Simulation summary

CsCdTlCl6 (space group P312), (0001) in-plane biaxial strain of -1.5%; r2SCAN+rVV10; E(ε) − E(0): 1.351 meV/atom; average of the two in-plane principal stresses (tension taken as positive): -0.422 GPa
BaCa2P2 (space group P-3m1), [11-20] axis strained uniaxially by +1.5%; GGA-PBEsol; E(ε) − E(0): 1.075 meV/atom; longitudinal stress in uniaxial tension (+) or compression (−): 0.775 GPa
MgHg6Se5Te2 (space group R3m), (0001) in-plane biaxial strain of -1.6%; r²SCAN; E(ε) − E(0): 3.898 meV/atom; average of the two in-plane principal stresses (tension taken as positive): -1.270 GPa
Au2AsPO8 (space group C2), [010] axis strained uniaxially by +3.6%; PET-OMat-S (machine-learned potential) (remark: doubtful: it relaxed to a cell whose proportions differ from the given one's by over 8%); E(ε) − E(0): 0.345 meV/atom; longitudinal stress in uniaxial tension (+) or compression (−): 0.195 GPa
SnGe6Si (space group I-4), +3% equibiaxial strain in (001), other strain components zero; GGA-PBEsol; E(ε) − E(0): 18.93 meV/atom; average of the two in-plane principal stresses (tension taken as positive): 3.980 GPa
gallium tantalate (space group Cmmm), [010] axis strained uniaxially by +3%; SevenNet-l3i5 (machine-learned potential); E(ε) − E(0): 5.133 meV/atom; longitudinal stress in uniaxial tension (+) or compression (−): 4.635 GPa
RbLi2SbBr6 (space group R-3), (0001) in-plane biaxial strain of +0.8%; vdW-DF-cx; E(ε) − E(0): 0.482 meV/atom; average of the two in-plane principal stresses (tension taken as positive): 0.291 GPa
MgZn2S3 (space group P3m1), +0.5% biaxial strain in the (0001) plane; LDA; E(ε) − E(0): 0.447 meV/atom; average of the two in-plane principal stresses (tension taken as positive): 0.720 GPa
Al4N3P (space group Pm), (001) in-plane biaxial strain of +1.5%; GGA-PBEsol; E(ε) − E(0): 4.912 meV/atom; average of the two in-plane principal stresses (tension taken as positive): 4.145 GPa
chalcopyrite copper gallium sulfide, (001) in-plane biaxial strain of +0.75%; GGA-PBEsol; E(ε) − E(0): 0.654 meV/atom; average of the two in-plane principal stresses (tension taken as positive): 0.761 GPa
HfZr2S2Se4 (space group P3m1), +1.5% equibiaxial strain in (0001), other strain components zero; r2SCAN+D3(BJ); E(ε) − E(0): 5.172 meV/atom; average of the two in-plane principal stresses (tension taken as positive): 2.187 GPa
chi-WCo3, (10-10) in-plane biaxial strain of +1.5%; CHGNet 0.3.0 (machine-learned potential); E(ε) − E(0): 4.913 meV/atom; average of the two in-plane principal stresses (tension taken as positive): 4.489 GPa
wurtzite BAs (space group P63mc), -4.5% uniaxial strain along [0001]; WC; E(ε) − E(0): 35.16 meV/atom; longitudinal stress in uniaxial tension (+) or compression (−): -18.94 GPa
Mg3ZnO4 (space group Pm-3m), +2% biaxial strain in the (001) plane; rigid-ion Morse (force field); E(ε) − E(0): 7.032 meV/atom; average of the two in-plane principal stresses (tension taken as positive): 5.677 GPa
SiGe (space group P-3m1), (0001) in-plane biaxial strain of -1.5%; PET-OMat-S (machine-learned potential); E(ε) − E(0): 5.779 meV/atom; average of the two in-plane principal stresses (tension taken as positive): -2.862 GPa
Sn4TiS4Se6 (space group P3m1), +2.25% equibiaxial strain in (0001), other strain components zero; r2SCAN+D3(BJ); E(ε) − E(0): 11.29 meV/atom; average of the two in-plane principal stresses (tension taken as positive): 3.152 GPa
In2Al2P3As (space group R3m), [0001] axis strained uniaxially by +2%; r²SCAN; E(ε) − E(0): 3.839 meV/atom; longitudinal stress in uniaxial tension (+) or compression (−): 2.607 GPa
copper, [001] axis strained uniaxially by -2%; MEAM (force field); E(ε) − E(0): 1.046 meV/atom; longitudinal stress in uniaxial tension (+) or compression (−): -1.380 GPa
CsRbLi2I4 (space group Imm2), (100) in-plane biaxial strain of +1%; MACE-MPA-0 (machine-learned potential); E(ε) − E(0): 0.506 meV/atom; average of the two in-plane principal stresses (tension taken as positive): 0.187 GPa
MgZnO2 (space group P-4m2), (001) in-plane biaxial strain of -3%; r²SCAN; E(ε) − E(0): 8.480 meV/atom; average of the two in-plane principal stresses (tension taken as positive): -3.900 GPa
Sn3Si7 (space group I-4m2), (001) in-plane biaxial strain of -1.5%; GFN1-xTB (tight binding); E(ε) − E(0): 3.687 meV/atom; average of the two in-plane principal stresses (tension taken as positive): -1.332 GPa
Y2ScInN4 (space group P4mm), -2% biaxial strain in the (001) plane; r²SCAN; E(ε) − E(0): 11.90 meV/atom; average of the two in-plane principal stresses (tension taken as positive): -6.957 GPa
CuPt-ordered InAlP2 (space group R3m), -1% uniaxial strain along [0001]; GGA-PBEsol; E(ε) − E(0): 0.926 meV/atom; longitudinal stress in uniaxial tension (+) or compression (−): -1.249 GPa
BiIn2SbTe6 (space group Cm), +2.25% shear, axes [100] and [010]; rVV10; E(ε) − E(0): 0.354 meV/atom; shear stress: 0.156 GPa
MgCdTe2 (space group R3m), [0001] axis strained uniaxially by -3%; r²SCAN; E(ε) − E(0): 4.894 meV/atom; longitudinal stress in uniaxial tension (+) or compression (−): -1.448 GPa
InAl2NAs2 (space group I-4m2), (001) in-plane biaxial strain of +2%; GGA-PBEsol; E(ε) − E(0): 5.894 meV/atom; average of the two in-plane principal stresses (tension taken as positive): 2.527 GPa
NaAgLiSb (space group P63mc), (0001) in-plane biaxial strain of +1%; GGA-PBEsol; E(ε) − E(0): 1.199 meV/atom; average of the two in-plane principal stresses (tension taken as positive): 0.882 GPa
YPb2SbO6 (space group C2/m), +3% shear strain between [001] and [010]; LDA; E(ε) − E(0): 2.395 meV/atom; shear stress: 1.833 GPa
Al4NPAs2 (space group P-42m), +2% equibiaxial strain in (001), other strain components zero; PET-MAD-S 1.6 (machine-learned potential); E(ε) − E(0): 9.527 meV/atom; average of the two in-plane principal stresses (tension taken as positive): 3.957 GPa
ZrTeS4 (space group P2/m), +5.4% shear strain between [100] and [010]; PET-OMat-S+D3(BJ) (machine-learned potential); E(ε) − E(0): 1.984 meV/atom; shear stress: 0.489 GPa
HfTiSn2C4 (space group P3m1), -1% biaxial strain in the (11-20) plane; r²SCAN; E(ε) − E(0): 2.627 meV/atom; average of the two in-plane principal stresses (tension taken as positive): -2.736 GPa
α-gallium oxide, (10-10) in-plane biaxial strain of +3%; GGA-PBEsol; E(ε) − E(0): 18.42 meV/atom; average of the two in-plane principal stresses (tension taken as positive): 10.04 GPa